{"compound": "CaIn6MgSc4", "space_group": "C2/m", "method": "PET-OMAD-S (machine-learned potential)", "polycrystalline transverse sound velocity [km s⁻¹]": 2.378, "Debye temperature ΘD from the average sound velocity [K]": 278.4}